When monoclinic Zr3GeO8 [P2/m] is calculated with MACE-MPA-0 (machine-learned potential), the incompressibility is 191 GPa.